Simulation summary

* TlCuI2 (I-4m2): r²SCAN+rVV10 net moment 0.00 μB/atom
* Rb2NaAs (Cmcm): HSE net moment 0.00 μB/atom
* Ca2H2(CN2) (P-3m1): r²SCAN+rVV10 net moment 0.00 μB/atom
* Zr3Sb (Pm-3n): r²SCAN+rVV10 net moment 0.00 μB/atom
* InSnSeBr (Pmn21): vdW-DF3-opt2 net moment 0.00 μB/atom
* ZrNiGa (P-62m): r²SCAN net moment 0.00 μB/atom
* RbZnVO4 (P21/c): r²SCAN net moment 0.00 μB/atom
* La4Si3 (C2/c): r²SCAN (remark: the magnetic order is undecided) net moment 0.40 μB/atom
* Ca4SiO6 (R-3c): r²SCAN net moment 0.00 μB/atom
* K3NaCr2O8 (P-3m1): r²SCAN net moment 0.00 μB/atom
* KSnSb (P63mc): r²SCAN+rVV10 net moment 0.00 μB/atom
* rock-salt CoO (Fm-3m): r²SCAN net moment 0.00 μB/atom
* ZrIr3B2 (P6/mmm): r²SCAN net moment 0.00 μB/atom
* Li11V2O4F9 (R-3m): r²SCAN+U (remark: the magnetic order is undecided) net moment 0.00 μB/atom
* Li9Cr2F15 (C2/m): r²SCAN+U (remark: the magnetic order is undecided) net moment 0.23 μB/atom
* Na5Li4NS3 (P-43m): r²SCAN net moment 0.00 μB/atom